At the PBEsol+U level, tetragonal Cs2NiF5 (cesium nickel fluoride) (#123) shows a net magnetic moment of 0.00 μB/atom. According to BLYP+U, monoclinic SrSnP2O8 (#12) has a mean electron effective mass of 0.67 m_e. At the DFT (r2SCAN) level, cubic Pt-Cu-Zn compound Pt2CuZn (#225) shows a volume of 13.7 Å³/atom. At the DFT-PBEsol level, rhombohedral V-Mo compound V3Mo2 (#166) (-0.75% uniaxial strain along [0001]) shows a volume of 13.8 Å³/atom. According to DFT (r2SCAN), trigonal V3CrSe8 (vanadium chromium selenide) (#164) (remark: doubtful: it includes the strain energy of another functional's geometry) has an energy of mixing from VSe2 and CrSe2 in the P-3m1 structure of 4.761 meV/atom. According to N12, K4Cu4SeS3 (Imm2) (+1.2% biaxial strain in the (010) plane) has an energy relative to the unstrained cell of 2.269 meV/atom and a mean in-plane stress, positive in tension of 1.603 GPa. According to AM05, Ti2ZnN (P63/mmc) (+2% biaxial strain in the (0001) plane, other dimensions held) has a density of states within about 0.2 eV of the Fermi level of 0.494 states/eV per atom, an energy relative to the unstrained cell of 11.21 meV/atom and a mean in-plane stress, positive in tension of 7.186 GPa. According to evGW0@r²SCAN, trigonal ordered Mg0.25Cd0.75Te (#156) has a calculated band gap of 2.12 eV. According to DFT (r2SCAN), β-magnesium pyrovanadate (-3% biaxial strain in the (010) plane, other dimensions held) has an energy relative to the unstrained cell of 15.04 meV/atom and a mean in-plane stress, positive in tension of -6.753 GPa. At the DFT (r2SCAN) level, cubic Sr3InO (strontium indium oxide) (#221) (+2% biaxial strain in the (001) plane, other dimensions held) shows a lowest optical phonon at the zone centre (negative if imaginary) of 79.11 cm⁻¹, a resistivity from phonons at 300 K (in the basal plane) of 71.73 μΩ cm, a resistivity from phonons at 300 K (along c) of 66.65 μΩ cm, an electron-phonon coupling constant λ of 0.466 and an electrons' mean free path at 300 K of 4.101 nm. According to hybrid DFT (HSE06), Ba2LuBiO6 (Fm-3m) has a volume of 15.5 Å³/atom. At the PET-OMat-S (machine-learned potential) level, SrLaNO (R3m) shows a lowest optical phonon at the zone centre (negative if imaginary) of 81.85 cm⁻¹, a mean lattice thermal conductivity at 300 K of 4.703 W/(m K), a lattice thermal conductivity across the c axis at 300 K of 4.998 W/(m K), a lattice thermal conductivity along the c axis at 300 K of 4.112 W/(m K) and a mean lattice thermal conductivity at 300 K with a single isotope of each element of 4.707 W/(m K).